DFT results

Formula; System; Functional; Result
an isolated pair of neutral Mg and Cd atoms; lowest electronic state found; scalar-relativistic r²SCAN; "energy gap between the two lowest electronic configurations found at 1.1 Å 0.05 eV; energy gap between the two lowest electronic configurations found at 1.2 Å 0.26 eV; energy gap between the two lowest electronic configurations found at 1.3 Å 0.49 eV; energy gap between the two lowest electronic configurations found at 1.4 Å 0.48 eV; energy gap between the two lowest electronic configurations found at 1.5 Å 0.34 eV; energy gap between the two lowest electronic configurations found at 1.6 Å 0.20 eV"
isolated neutral Cu–Pb atom pair; lowest electronic state found; scalar-relativistic r²SCAN; "energy gap between the two lowest electronic configurations found at 1.6 Å 0.01 eV; energy gap between the two lowest electronic configurations found at 1.8 Å 0.51 eV; energy gap between the two lowest electronic configurations found at 2 Å 0.80 eV; energy gap between the two lowest electronic configurations found at 2.2 Å 0.95 eV"
isolated neutral Rb–Lu atom pair; lowest electronic state found; scalar-relativistic r²SCAN; "energy gap between the two lowest electronic configurations found at 1.1 Å 0.61 eV; energy gap between the two lowest electronic configurations found at 1.2 Å 0.63 eV; energy gap between the two lowest electronic configurations found at 1.3 Å 0.59 eV; energy gap between the two lowest electronic configurations found at 1.4 Å 0.44 eV; energy gap between the two lowest electronic configurations found at 1.5 Å 0.16 eV; energy gap between the two lowest electronic configurations found at 1.6 Å 0.01 eV"
isolated neutral Ni–Tc atom pair; lowest electronic state found; scalar-relativistic r²SCAN; "energy gap between the two lowest electronic configurations found at 0.8 Å 0.73 eV; energy gap between the two lowest electronic configurations found at 0.9 Å 0.38 eV; energy gap between the two lowest electronic configurations found at 1 Å 0.05 eV; energy gap between the two lowest electronic configurations found at 1.1 Å 0.10 eV; energy gap between the two lowest electronic configurations found at 1.2 Å 0.01 eV; energy gap between the two lowest electronic configurations found at 1.3 Å 0.25 eV"